DFT results

With harmonic transition-state theory on optB88-vdW//rev-vdW-DF2, we obtain for cyclo[CH2CH2CH2CH2CH2CH]* → cyclo[CH2CH2CH2CH2CHCH]* + H* on Ru(0001) (remark: the same calculation in rev-vdW-DF2 missed its lab check on barriers) a log10 of the forward rate constant in s⁻¹ at 200 °C of 9.8, a log10 of the forward rate constant in s⁻¹ at 300 °C of 10.4, a log10 of the forward rate constant in s⁻¹ at 400 °C of 10.8 and a log10 of the reverse rate coefficient in s⁻¹ per surface site at 300 °C, for unit coverages of the reacting species of 6.2.